orthorhombic Zr-Ru-Ir-Al compound ZrRuIrAl (Imm2, #44) | HISS+SOC | calculated VBM–CBM gap 1.0 eV
tetragonal SnC (tin carbide) (P4_2/mnm, #136) | LDA | calculated VBM–CBM gap 1.1 eV
hexagonal Zn-Co-Sn compound Zn2CoSn (P6_3/mmc, #194) | HSE06 | calculated VBM–CBM gap 0.0 eV
cubic Pt-Ag compound PtAg3 (Pm-3m, #221), at 4 GPa | OFR2 | calculated VBM–CBM gap 0.0 eV
InGaTe3 (Cmc21), +1.5% uniaxial strain along [100] | HSE06+D3(BJ) | calculated VBM–CBM gap 0.9 eV
trigonal Ge3Ga3Sb3SeS2 (P31m, #157), +2% uniaxial strain along [11-20], other dimensions held | HISS | calculated VBM–CBM gap 1.0 eV
rhombohedral Au-In-Sn compound Au2In3Sn (R3m, #160) | HISS | calculated VBM–CBM gap 0.0 eV
trigonal RbNaPH (P3m1, #156) | HSE06 | calculated VBM–CBM gap 1.8 eV
In2Ga3AlP6 (Pmm2), on the lattice of In2Ga3AlAs6 | HISS | calculated VBM–CBM gap 1.8 eV
orthorhombic Pt-Ag-Ti compound Pt4AgTi5 (Pmmm, #47) | r²SCAN | calculated VBM–CBM gap 0.0 eV
WHfNbO6 (P312), on the lattice of WHfTiO6 | LDA | calculated VBM–CBM gap 0.0 eV
orthorhombic YGaTe2 (yttrium gallium telluride) (Amm2, #38) | HSE06 | calculated VBM–CBM gap 0.6 eV